Simulation summary

When TlGa3(BO3)4 in P21/c, no. 14 is calculated with r²SCAN+rVV10, the electron DOS mass is 0.65 m0, the valence-band DOS effective mass is 7.33 m0, the minimum energy separation to the next conduction band for states near the CBM is 0.83 eV, the effective electron mass m_n* in the direction of lowest mass is 0.53 m0, the largest principal value of the conduction-band effective mass tensor is 1.06 m0 and the magnitude of the exchange splitting of the conduction band edge is 0.00 eV.
We ran HSE on Ge9O17 in P21, no. 4 and found that its calculated band-gap energy is 2.48 eV.
When YRhGe2 in Cmcm, no. 63 is calculated with r²SCAN, the heat of formation is -0.84 eV/atom.
We ran r²SCAN on SrHf7O15 in P-1 and found that its incompressibility is 166 GPa.